Relaxed structures from a DFT study of B on Al's site next to Y on Al's site in AlN (P63mc)

They can include metastable forms, forms that only their symmetry keeps from distorting, and reference structures, such as a clean host or a free molecule. Many lattices were held, and may come from another functional. Learned potentials proposed many of the starting structures, and made any amorphous part.

A supercell with the defect (34 Al, 1 B, 36 N and 1 Y atoms, charge +1, net moment 1 μB), relaxed in r2SCAN:
72
Lattice="-7.7678 -2.6908 -4.9789 7.7678 2.6908 -4.9789 4.6607 -8.0725 4.9789" pbc="T T T"
N -1.621 -0.891 -8.084
N 1.309 -0.749 -8.058
Al -0.137 -1.852 -7.493
N 3.469 -1.996 -5.889
N -1.592 -4.524 -5.566
N 4.727 -4.545 -5.577
N 1.576 -4.445 -5.565
N -0.211 -1.916 -5.642
N -3.16 -1.845 -5.555
N 4.63 0.864 -5.572
Y 1.653 -0.947 -5.158
Al 1.576 -6.251 -4.976
Al 4.654 -6.307 -4.984
Al 3.194 -3.669 -5.015
Al -3.139 -3.634 -4.955
Al -0.049 -3.638 -4.983
Al -1.626 -0.928 -4.975
Al 4.787 -0.924 -5.013
Al 6.183 1.791 -4.995
N -1.521 -6.308 -3.084
N 1.565 -6.257 -3.076
N 7.796 -6.257 -3.098
N 4.614 -6.246 -3.098
N -0.003 -3.593 -3.084
N 6.227 -3.605 -3.078
N 3.113 -3.55 -3.124
N -1.597 -0.945 -3.071
N 4.651 -0.924 -3.116
N 7.779 -0.922 -3.09
N -4.562 -6.103 -3.017
N -3.203 -3.762 -3.021
N 1.541 -0.899 -2.941
Al -3.047 -7.207 -2.48
Al 0.032 -7.181 -2.484
Al 3.096 -7.179 -2.485
Al 6.205 -7.017 -2.512
Al -1.498 -4.537 -2.478
Al 1.574 -4.467 -2.492
Al 4.653 -4.457 -2.485
Al 7.81 -4.453 -2.492
Al -3.156 -1.858 -2.48
Al -0.026 -1.805 -2.462
Al 6.215 -1.82 -2.488
Al 9.363 -1.729 -2.473
Al 4.623 0.868 -2.486
B -4.113 -4.799 -2.353
Al 3.104 -1.791 -2.442
N 6.215 -6.92 -0.664
N -1.561 -9.856 -0.572
N 0.04 -7.18 -0.589
N 3.113 -7.198 -0.585
N -1.458 -4.518 -0.594
N 1.608 -4.463 -0.577
N 10.868 -4.493 -0.602
N 4.632 -4.441 -0.585
N 7.809 -4.433 -0.597
N -0.03 -1.807 -0.565
N 3.078 -1.78 -0.564
Al -0.006 -8.969 -0.006
Al -1.51 -6.308 0.006
Al 1.579 -6.264 -0.001
Al 4.631 -6.228 -0.009
Al 7.788 -6.205 0.002
Al 0.047 -3.598 0.003
Al 6.22 -3.61 -0.006
Al 3.127 -3.532 0.033
Al 1.524 -0.885 -0.033
N 4.645 -6.283 1.889
N 7.759 -6.28 1.9
N 1.592 -6.22 1.898
Al 3.097 -7.194 2.48
Al 6.203 -7.165 2.513

A supercell with the defect (34 Al, 1 B, 36 N and 1 Y atoms, charge +1, net moment 1 μB), relaxed in HSE06:
72
Lattice="-7.7678 -2.6908 -4.9789 7.7678 2.6908 -4.9789 4.6607 -8.0725 4.9789" pbc="T T T"
N -1.622 -0.891 -8.083
N 1.303 -0.745 -8.065
Al -0.142 -1.854 -7.491
N 3.463 -1.992 -5.891
N -1.592 -4.524 -5.565
N 4.727 -4.545 -5.578
N 1.577 -4.445 -5.564
N -0.204 -1.913 -5.639
N -3.16 -1.846 -5.554
N 4.63 0.863 -5.571
Y 1.654 -0.947 -5.152
Al 1.577 -6.251 -4.976
Al 4.654 -6.306 -4.983
Al 3.195 -3.668 -5.016
Al -3.139 -3.635 -4.953
Al -0.049 -3.638 -4.984
Al -1.626 -0.928 -4.975
Al 4.787 -0.925 -5.014
Al 6.182 1.791 -4.994
N -1.521 -6.309 -3.084
N 1.565 -6.257 -3.076
N 7.796 -6.257 -3.097
N 4.614 -6.244 -3.097
N -0.003 -3.593 -3.084
N 6.228 -3.606 -3.077
N 3.113 -3.548 -3.125
N -1.598 -0.946 -3.071
N 4.652 -0.925 -3.116
N 7.78 -0.922 -3.089
N -4.56 -6.098 -3.014
N -3.207 -3.766 -3.018
N 1.542 -0.899 -2.945
Al -3.046 -7.207 -2.48
Al 0.033 -7.181 -2.484
Al 3.096 -7.179 -2.485
Al 6.204 -7.011 -2.51
Al -1.498 -4.539 -2.478
Al 1.575 -4.466 -2.493
Al 4.651 -4.456 -2.486
Al 7.81 -4.453 -2.493
Al -3.156 -1.86 -2.479
Al -0.026 -1.806 -2.463
Al 6.215 -1.821 -2.489
Al 9.364 -1.729 -2.472
Al 4.623 0.869 -2.487
B -4.109 -4.801 -2.351
Al 3.105 -1.791 -2.441
N 6.215 -6.926 -0.661
N -1.561 -9.855 -0.573
N 0.041 -7.18 -0.589
N 3.113 -7.199 -0.585
N -1.458 -4.519 -0.594
N 1.609 -4.462 -0.576
N 10.868 -4.493 -0.602
N 4.633 -4.441 -0.585
N 7.809 -4.433 -0.597
N -0.031 -1.808 -0.566
N 3.078 -1.78 -0.564
Al -0.005 -8.969 -0.007
Al -1.51 -6.308 0.005
Al 1.579 -6.264 -0.001
Al 4.631 -6.228 -0.01
Al 7.788 -6.205 0.002
Al 0.048 -3.599 0.002
Al 6.22 -3.611 -0.006
Al 3.128 -3.531 0.035
Al 1.522 -0.884 -0.043
N 4.645 -6.283 1.888
N 7.759 -6.281 1.9
N 1.593 -6.219 1.898
Al 3.097 -7.195 2.48
Al 6.203 -7.164 2.512

A supercell with the defect (34 Al, 1 B, 36 N and 1 Y atoms, charge +1, net moment 1 μB), relaxed in PBEsol:
72
Lattice="-7.7678 -2.6908 -4.9789 7.7678 2.6908 -4.9789 4.6607 -8.0725 4.9789" pbc="T T T"
N -1.621 -0.89 -8.086
N 1.339 -0.764 -8.031
Al -0.122 -1.847 -7.497
N 3.47 -1.997 -5.891
N -1.591 -4.523 -5.564
N 4.726 -4.545 -5.576
N 1.576 -4.443 -5.564
N -0.206 -1.911 -5.638
N -3.158 -1.844 -5.554
N 4.629 0.864 -5.571
Y 1.658 -0.947 -5.184
Al 4.654 -6.311 -4.987
Al 1.577 -6.249 -4.977
Al 3.191 -3.667 -5.011
Al -3.139 -3.633 -4.955
Al -0.047 -3.636 -4.982
Al -1.625 -0.926 -4.972
Al 4.784 -0.922 -5.009
Al 6.184 1.791 -4.999
N -1.525 -6.307 -3.084
N 1.565 -6.257 -3.076
N 7.798 -6.254 -3.098
N 4.612 -6.248 -3.099
N -0.005 -3.593 -3.082
N 3.114 -3.552 -3.121
N 6.227 -3.605 -3.076
N -1.598 -0.947 -3.067
N 4.652 -0.926 -3.113
N 7.779 -0.923 -3.09
N -4.568 -6.095 -3.019
N -3.212 -3.76 -3.023
N 1.543 -0.9 -2.973
Al -3.053 -7.203 -2.481
Al 0.031 -7.18 -2.484
Al 3.096 -7.182 -2.483
Al 6.21 -7.03 -2.515
Al -1.506 -4.535 -2.479
Al 1.573 -4.467 -2.491
Al 4.655 -4.457 -2.482
Al 7.81 -4.453 -2.493
Al -3.157 -1.863 -2.482
Al -0.02 -1.803 -2.468
Al 6.217 -1.818 -2.488
Al 9.365 -1.726 -2.476
Al 4.626 0.865 -2.483
B -4.13 -4.789 -2.362
Al 3.101 -1.789 -2.446
N 6.213 -6.922 -0.659
N -1.559 -9.862 -0.573
N 0.038 -7.179 -0.589
N 3.111 -7.199 -0.583
N -1.461 -4.518 -0.594
N 1.608 -4.464 -0.577
N 10.866 -4.493 -0.603
N 4.631 -4.442 -0.583
N 7.809 -4.432 -0.596
N -0.025 -1.804 -0.565
N 3.075 -1.777 -0.566
Al -0.006 -8.968 -0.008
Al -1.513 -6.307 0.006
Al 1.577 -6.264 -0.001
Al 4.628 -6.23 -0.007
Al 7.79 -6.206 0.004
Al 0.047 -3.597 0.001
Al 6.219 -3.611 -0.006
Al 3.124 -3.53 0.033
Al 1.526 -0.886 0
N 4.643 -6.284 1.891
N 7.762 -6.28 1.902
N 1.592 -6.217 1.899
Al 3.095 -7.197 2.479
Al 6.204 -7.17 2.507

A supercell with the defect (34 Al, 1 B, 36 N and 1 Y atoms, charge +1, net moment 1 μB), relaxed in RPBE:
72
Lattice="-7.7678 -2.6908 -4.9789 7.7678 2.6908 -4.9789 4.6607 -8.0725 4.9789" pbc="T T T"
N -1.621 -0.89 -8.085
N 1.338 -0.764 -8.038
Al -0.125 -1.849 -7.497
N 3.469 -1.996 -5.889
N -1.592 -4.524 -5.565
N 4.727 -4.547 -5.577
N 1.576 -4.443 -5.564
N -0.207 -1.912 -5.639
N -3.159 -1.845 -5.554
N 4.629 0.863 -5.571
Y 1.657 -0.947 -5.172
Al 4.653 -6.311 -4.986
Al 1.577 -6.248 -4.977
Al 3.193 -3.668 -5.012
Al -3.139 -3.633 -4.956
Al -0.048 -3.638 -4.982
Al -1.626 -0.927 -4.973
Al 4.786 -0.923 -5.01
Al 6.183 1.791 -4.999
N -1.525 -6.307 -3.085
N 1.565 -6.257 -3.076
N 7.799 -6.255 -3.098
N 4.612 -6.248 -3.098
N -0.005 -3.592 -3.083
N 3.113 -3.55 -3.122
N 6.227 -3.606 -3.077
N -1.598 -0.947 -3.068
N 4.651 -0.926 -3.114
N 7.78 -0.924 -3.09
N -4.571 -6.096 -3.02
N -3.213 -3.757 -3.024
N 1.542 -0.899 -2.96
Al -3.054 -7.204 -2.482
Al 0.031 -7.18 -2.484
Al 3.095 -7.181 -2.483
Al 6.21 -7.026 -2.516
Al -1.506 -4.534 -2.48
Al 1.573 -4.466 -2.492
Al 4.654 -4.457 -2.483
Al 7.811 -4.453 -2.493
Al -3.156 -1.862 -2.482
Al -0.023 -1.804 -2.465
Al 6.216 -1.819 -2.488
Al 9.365 -1.727 -2.475
Al 4.625 0.865 -2.484
B -4.126 -4.79 -2.359
Al 3.102 -1.789 -2.443
N 6.214 -6.92 -0.66
N -1.559 -9.86 -0.571
N 0.04 -7.179 -0.589
N 3.112 -7.2 -0.583
N -1.459 -4.518 -0.594
N 1.609 -4.464 -0.578
N 10.866 -4.494 -0.603
N 4.63 -4.442 -0.584
N 7.81 -4.431 -0.597
N -0.027 -1.805 -0.563
N 3.076 -1.778 -0.565
Al -0.006 -8.967 -0.008
Al -1.512 -6.307 0.005
Al 1.578 -6.264 -0.001
Al 4.628 -6.229 -0.008
Al 7.79 -6.204 0.003
Al 0.048 -3.598 0.001
Al 6.219 -3.612 -0.007
Al 3.124 -3.531 0.033
Al 1.527 -0.886 -0.01
N 4.643 -6.284 1.89
N 7.761 -6.28 1.902
N 1.593 -6.217 1.898
Al 3.095 -7.197 2.478
Al 6.203 -7.167 2.51
